Calculated properties

Calculations on β-indium monoselenide with AMSET in r²SCAN with spin-orbit coupling yield an AMSET-calculated electron mobility μ_e at 600 K of 214 cm2/V·s and a Seebeck coefficient calculated with AMSET at 600 K and an electron concentration of 10¹⁹ cm⁻³ of -153 μV K⁻¹.

Calculations on rhombohedral NaScTe2 [R-3m] (temperature: 600, bands: hse06, carriers: electrons, doping: 19) with AMSET without the carriers' screening of phonons (r²SCAN's bands fitted to HSE06's, with spin-orbit coupling) yield an AMSET-calculated electron mobility μ_e at 600 K of 13 cm2/V·s, an AMSET electron mobility along the second-best axis at 600 K of 15 cm2/V·s, a relative contribution of polar optical phonons to electron scattering in the pure crystal at 600 K of 98 %, an inverse electron lifetime due to polar phonons in the impurity-free crystal at 600 K of 222.8 per ps, a μ_e (n = 10¹⁹ cm⁻³, 600 K, AMSET) of 12 cm2/V·s and an electrical conductivity at an electron concentration of 10¹⁹ cm⁻³ and 600 K (AMSET) of 19 S/cm.